Computed values

Tc3Mn (space group Pm-3m); r²SCAN; mean atomic volume 14 Å^3/atom
TlTe (space group Fm-3m); anisotropic Eliashberg theory in PBEsol; superconducting critical temperature Tc (anisotropic Migdal–Eliashberg) 2.4 K
BaRh2Sb2 (space group I4/mmm); r²SCAN+rVV10; mass per unit volume 7.95 g cm⁻³; energy of cohesion 4.66 eV per atom; N(EF) 0.68 per eV per atom
ScSI (space group Pmmn); r²SCAN+D4; electron density-of-states effective mass 5.70 m_e; smallest vertical gap to the next band up among states near the conduction band edge 0.00 eV; electron effective mass in the lightest direction 0.85 m_e; electron effective mass in the heaviest direction 6.19 m_e; CB to CB+1 separation ΔE at the CBM k-point 0.61 eV; m*_DOS,h 0.66 m_e
Sc2BeZn (space group Fm-3m); isotropic Eliashberg theory in r²SCAN; superconducting critical temperature Tc (isotropic Migdal–Eliashberg, r2SCAN) 0.2 K
LuAl(BO3)2 (space group R-3); DD-r²SCANH with spin-orbit coupling; computed Eg 9.6 eV
RbLiNiF6 (space group F-43m), temperature: 300; PET-OMAD, anharmonic (SCPH), at 300 K (on a structure that the potential relaxed and DFT didn't); volume at 300 K from SCPH with a machine-learned potential 14.42 Å^3/atom
Ca3MgPd2Cd4 (space group P4/mbm), wavelength: 633, thickness: 10; GGA-PBEsol; CIELAB b* 14; chroma C* 15; flat-surface solar absorptance 29 %; visible light transmission (VLT) at 10 nm film thickness 40 %; width of the photon-energy interval showing hyperbolic behaviour 0.00 eV; polarization contrast in reflectance at 633 nm 8 points
VOF (space group Pmn21); r²SCAN+U; mean atomic volume 11 Å^3/atom
Mg2TiO4 (space group R3m); r²SCAN; hydrostatic piezoelectric coefficient dh 2.6 pC/N; algebraically smallest principal piezoelectric strain constant under a polar-axis field -1.6 pC/N; highest piezoelectric charge constant in shear 7.8 pC/N; maximum thickness-shear electromechanical coupling coefficient k² 3.4 %
Nb4Te2O13(TeO3) (space group P2_1); r²SCAN+D4; formation enthalpy -2.2 eV per atom
cubic perovskite RbPbF3 (space group Pm-3m); r²SCAN; high-frequency dielectric constant 2.72
ZnTi3N2 (space group P6_3/mmc); r²SCAN; mean atomic volume 12 Å^3/atom
Sc2TcZn (space group Fm-3m); GGA-PBEsol; logarithmically averaged phonon energy ħω_log 16.4 meV; clean-limit London penetration depth 49 nm; superconducting coherence length in the clean limit 455 nm; twice the first moment of the Eliashberg function α²F(ω) 190 meV²; μ₀H_c(0 K) 12 mT
Li2BeH4 (space group I-4); r²SCAN; formation enthalpy -0.3 eV per atom
CaMgZr2N4 (space group R-3m); r²SCAN (remark: without LO-TO splitting); top zone-centre optical mode 648 cm-1
KTbTl4Pb2 (space group I4/mmm); a learned potential, quasi-harmonic to first order, on a structure that the potential relaxed and DFT didn't; average linear thermal expansion coefficient at 300 K (machine-learning potential) 25.8 10⁻⁶/K; Grüneisen parameter γ at 300 K (MLIP) 2.15; thermal pressure coefficient αK_T at 300 K (MLIP) 3.19 MPa/K; linear thermal expansion coefficient along the a axis at 300 K from a machine-learning potential 25.4 10⁻⁶/K; linear thermal expansivity parallel to b at T = 300 K (machine-learned force field) 25.4 10⁻⁶/K; axial thermal expansivity (1/c)(dc/dT) at 300 K from an ML potential 26.4 10⁻⁶/K
Na6Li2Hg (space group P4/nmm); r²SCAN, for the best-conducting or the mean polarisation; lowest plasmon energy ħω_p (highest-conductivity or averaged polarization) 6.78 eV
Na2HPO4 (space group Pmn2_1); GGA-PBEsol; formation enthalpy -2.1 eV per atom; vs expt.: Na2HPO4 (P21/m): formation enthalpy -417.4 kcal/mol (298 K)
BaCrSe2 (space group Cmcm); r²SCAN; energy change from FM to the most stable non-FM ordering -192 meV per magnetic atom
Cs2MnSnCl6 (space group P4/mmm); r²SCAN+rVV10; maximum eigenvalue of the hole effective-mass tensor 8.56 m_e; VB1–VB2 splitting at the VBM 2.28 eV; smallest vertical gap to the next band up among states near the conduction band edge 0.07 eV; closest approach in energy of the top valence band to the next lower band around the VBM 2.15 eV; magnitude of the exchange splitting of the conduction band edge 0.00 eV; splitting between the spin-up and spin-down valence band maxima 0.00 eV
Mg2Ir3Ge (space group P63/mmc); a learned potential, Reuss's bound at 300 K, on a structure that the potential relaxed and DFT didn't; KR (300 K, MLIP) 172 GPa
KNa2VO4 (space group P2_1/m); r²SCAN; mass per unit volume 2.72 g cm⁻³; energy of cohesion 4.72 eV per atom
LiHf2N3 (space group Cmcm); HSE; mean atomic volume 13 Å^3/atom
(NH4)3Si4H8Cl3 (space group P2), gap: HSE06, wavelength: 589, thickness: 500; r²SCAN+rVV10; computed Kane energy EP of the lowest direct interband transition 0.00 eV
FeN (space group F-43m); r²SCAN; formation enthalpy -0.1 eV per atom
Sn5SiO4(PO4)2 (space group Iba2); r²SCAN+rVV10; magnetization M 0.0 μB per atom
Ge2SCl2 (space group Cmcm); the Wannier-Mott model (on r²SCAN's masses and permittivity); Eb (Wannier-Mott) 0.080 eV; Wannier-Mott exciton radius 16.7 Å
CaPd2Al3 (space group P6/mmm); r²SCAN+rVV10; main component Vzz of the calcium EFG tensor 2.58 10²¹ V/m²; ηQ(Ca) 0.00; highest ⁴³Ca zero-field quadrupole resonance frequency 0.55 MHz; ⁴³Ca quadrupolar coupling constant 2.55 MHz
CuZnTeI (space group Pmm2); GGA-PBE; mass per unit volume 5.42 g cm⁻³; energy relative to competing phases 86 meV atom⁻¹; energy of cohesion 2.37 eV per atom
HfMo2O8 (space group P4/nnc); r²SCAN; magnetization M 0.0 μB per atom
TaOCl2 (space group C2/m), temperature: 300; Boltzmann equation in r²SCAN+rVV10; average lattice thermal conductivity at 300 K from the Boltzmann transport equation with r2SCAN 9.93 W/m-K; lowest directional κL at 300 K (r2SCAN, phonon BTE) 0.85 W/m-K; lattice thermal conductivity anisotropy κ_max/κ_min at 300 K (dispersion-corrected r2SCAN) 17.0; mean relative phonon linewidth at 300 K (dispersion-corrected r2SCAN) 2.0 %; fractional contribution of intermode tunnelling to κph at T = 300 K from the phonon Boltzmann equation in r2SCAN 2 %